Crystal, Space group, Method, Result
Ca₂Ge₂Sb, "P4/mbm, tetragonal", r2SCAN+rVV10, product of resistivity and electron mean free path along the least favourable axis 34.6 ×10⁻¹⁶ Ω m²
LaMg₂Bi₂, "Cmcm, orthorhombic", r2SCAN+rVV10, plasma energy 4.21 eV; Fermi-surface rms average of vF 8.12 ×10⁵ m/s; figure of merit ρ0λ 24.3 ×10⁻¹⁶ Ω m²; smallest principal plasma frequency 1.22 eV; largest principal plasma frequency 5.11 eV; ρ0λ along the best axis 16.5 ×10⁻¹⁶ Ω m²
LiCaRhF₆, "P-31c, trigonal", r2SCAN shifted to the HSE06 gap, long-wavelength refractive index 1.55; ε∞ 2.41; n at 589 nm 1.57; long-wavelength birefringence 0.013; optical anisotropy Δn (589 nm) 0.014; Vd 59
CrTiVSe₄, "Cm, monoclinic", r2SCAN shifted to the HSE06 gap, nb(589 nm) 2.32; index of refraction at 8° to the a-axis for a wavelength of 589 nm 3.91; refractive index n for 589 nm light polarised almost normal to the a–b plane 4.27
Sr₂In₂O₅, "C2/m, monoclinic", DFT (r2SCAN), elastic stiffness constant C46 11.8 GPa
BaSrHfNbO₆, "F-43m, cubic", DFT (r2SCAN), mean net atomic charge of Ba from Bader analysis 1.56 e; mean net atomic charge of Sr from Bader analysis 1.64 e; mean net atomic charge of Hf from Bader analysis 2.58 e; mean net atomic charge of Nb from Bader analysis 2.58 e; mean net atomic charge of O from Bader analysis -1.39 e
Sr5Au2Bi, I4/mcm, DFT (r2SCAN), electric field gradient Vzz at Bi 4.55 ×10²¹ V/m²; ηQ(Bi) 0.00; magnitude of CQ(Bi) 46.4 MHz; frequency of the uppermost Bi NQR line 7.74 MHz
Ra₄SbBr₄, "C2/m, monoclinic", r2SCAN+rVV10, hyperbolic bandwidth 0.23 eV; interband ε2 averaged over 800–2500 nm 2.0
Zr₃CSb, "Cmcm, orthorhombic", DFT (r2SCAN), average atomic basin volume of zirconium from Bader analysis 16.0 Å3; average atomic basin volume of carbon from Bader analysis 15.5 Å3; average atomic basin volume of antimony from Bader analysis 30.6 Å3
Ca₂Co, "I4/mmm, tetragonal", DFT (r2SCAN), Ca 3d partial density of states at the Fermi level per eV per Ca atom 0.55; Co 3d partial density of states at the Fermi level per eV per Co atom 0.49
NaAgAs2O6, C2/c, DFT (r2SCAN), energy separation between the two highest valence bands 0.00 eV
V2Ga, Cmcm, DFT (r2SCAN), highest spin moment in any atom-centred sphere 0.87 Bohr magnetons
V₂Pd₉Ga, "P4/mmm, tetragonal", DFT (r2SCAN), V/N 14.6 Å³ per atom
Nd₂O₂(O₂), "C2/m, monoclinic", DFT (r2SCAN), energy separation between the two highest valence bands 0.41 eV
Zr2MnAl3, R-3m, DFT (r2SCAN), net spin moment 0.00 μB/atom
Ca₂EuIrO₆, "R-3, rhombohedral", DFT (r2SCAN), O 2p orbital occupancy per atom 5.0; EF-referenced center of mass of the occupied O 2p partial DOS -3.54 eV